| Crystal | Symmetry | Case | Method | Remark | Result |
|---|---|---|---|---|---|
| Co$_{2}$NiCu | P3m1 | neutral Co monovacancy (next to 9 Co and 3 Ni), 36-atom supercell, elemental reference states | DFT (PBEsol) | - | formation energy 1.99 eV |
| ZnPVO$_{5}$ | C2/c | neutral Zn monovacancy, 32-atom supercell, elemental reference states | HSE06 hybrid DFT | - | formation energy 2.47 eV |
| Ca2IrPt3Si4 | P-4m2 | neutral N interstitial, 30-atom cell | HSE06 hybrid DFT | - | DOS near E$_{F}$ (about ±0.4 eV) 0.265 states/eV per atom |
| AlAsSe3 | C2/m | - | r2SCAN+D3(BJ) | - | lattice parameter a 17.16 Å; unit-cell edge length b 3.516 Å; length of lattice vector c 10.08 Å |
| Zn$_{2}$GeSiN$_{4}$ | I$\bar{4}$2m | neutral Si monovacancy, simulation box of 40 atoms | PBEsol+D3(BJ) | doubtful | calculated largest gap near E$_{F}$ 1.585 eV |
| Ti$_{3}$AsSe$_{3}$(0001) slab | P6$_{3}$/m | film thickness 8.8 Å | DFT-LDA | doubtful: it includes the strain energy of another functional's geometry | surface energy per unit area 1.20 J/m² |
| NaYO2 | C2/c | neutral Na-on-Y antisite (site 2 of 2), 32-atom cell | r2SCAN meta-GGA | - | total spin moment per cell 2 Bohr magnetons; maximum local spin moment 0.260 Bohr magnetons |
| GaAl4AsSb4 | Imm2 | (100) surface, 6.4 Å film | HSE06 hybrid DFT | - | E$_{vac}$ − E$_{CBM}$ 4.73 eV |
| LaCu$_{2}$Al$_{3}$ | P6/mmm | neutral La monovacancy, 72-atom supercell, elemental reference states | r2SCAN+SOC | doubtful: it includes the strain energy of another functional's geometry | formation energy 4.24 eV |
| CaNi$_{2}$P$_{4}$(010) slab | Fddd | film thickness 4.6 Å | WC | - | calculated E$_{gap}$ 0.00 eV |
| Zr$_{5}$ZnSb$_{3}$ | P6$_{3}$/mcm | neutral Zn antisite on the Zr site (8-fold site), 36-atom supercell, elemental reference states | r2SCAN meta-GGA | - | formation energy 2.01 eV |
| AgVF6 | R-3 | neutral V vacancy, 32-atom cell, from the pure elements | DFT (PBEsol) | - | formation energy 14.76 eV |
| Mg$_{4}$Pd$_{5}$Bi$_{4}$ | R3m | - | DFT (PBEsol) | - | DOS near E$_{F}$ (about ±0.4 eV) 0.352 states/eV per atom |
| Rb$_{2}$HgGeSe$_{4}$(100) slab | I$\bar{4}$ | film thickness 7.7 Å | HSE06 hybrid DFT | - | mean nearest-neighbour (NN) spacing 2.650 Å; z$_{max}$ − z$_{min}$ of the slab's atomic positions 6.359 Å; shortest interatomic distance 2.274 Å |
| In$_{4}$Al$_{4}$P$_{3}$As$_{5}$ | Cm | neutral As antisite on the P site (next to 3 Al and 1 In), 32-atom supercell, elemental reference states | r2SCAN meta-GGA | - | formation energy 0.09 eV |
| Ag$_{2}$SnSTe$_{2}$ | Cm | Se dopant on a Te site, sublattice concentration 1/12 | TM | doubtful: it includes the strain energy of another functional's geometry | energy of substitution -0.23 eV |